CoSi2 thermal ALD with alternating Co(CO)3(NO) and SiH3N(CH3)2 pulses, Co(CO)3(NO) first, on CoSi2(110) with mixed Co–Si termination, doses: 10 Pa for 2 s then 100 Pa for 10 s, with 5 s purges
functional: a mean-field microkinetic model on rev-vdW-DF2 (worse than guessing on published processes)
remark: this model missed its lab check; the model has no sink for the precursor's carbon, so any that stays limits growth; saturation is unsure, as dense layers rebuild the surface; no growth of CoSi2, with solid Si3N4 favoured; that may be false, as this functional puts deposition too far uphill; not yet steady
net growth per cycle of cobalt at a deposition temperature of 300 °C: 0.00 atoms/nm²
net growth per cycle of silicon at a deposition temperature of 300 °C: 0.060 atoms/nm²

thermal Co(tmeda)Cl2/H2O ALD process for Co on Co(0001), doses: 10 Pa for 2 s then 100 Pa for 10 s, with 5 s purges, tmeda: tetramethylethylenediamine
functional: a mean-field microkinetic model on optB88-vdW//rev-vdW-DF2 (worse than guessing on published processes)
remark: this model missed its lab check; the model has no sink for the precursor's carbon, so any that stays limits growth; no growth of Co, with solid Co3O4 favoured; that may be false, as this functional puts deposition too far uphill
net growth per cycle of cobalt at a deposition temperature of 100 °C: 0.00 atoms/nm²
net growth per cycle of cobalt at a deposition temperature of 200 °C: 0.00 atoms/nm²
net growth per cycle of cobalt at a deposition temperature of 300 °C: 0.00 atoms/nm²
net growth per cycle of cobalt at a deposition temperature of 400 °C: 0.00 atoms/nm²

thermal ALD of CoSi on Co/Si-terminated CoSi(100) from Co(iPr-amd)2, then SiHCl3, then H2, doses: 10 Pa for 2 s then 100 Pa for 10 s then 100 Pa for 10 s, with 5 s purges, iPr-amd: N,N'-diisopropylacetamidinate
functional: a mean-field microkinetic model on r²SCAN+rVV10//rev-vdW-DF2 (worse than guessing on published processes)
remark: this model missed its lab check; growth from the precursor alone may be false; the precursor already loosens a ligand as it lands; the model has no sink for the precursor's carbon, so any that stays limits growth; some by-products' volatility is assumed; the precursor may be bound too weakly, as this method favours another spin; the slab's lower magnetic state isn't used; no growth of CoSi, with solid Si3N4 favoured; that may be false, as this functional puts deposition too far uphill
net growth per cycle of cobalt at a deposition temperature of 100 °C: 0.074 atoms/nm²
net growth per cycle of silicon at a deposition temperature of 100 °C: 0.071 atoms/nm²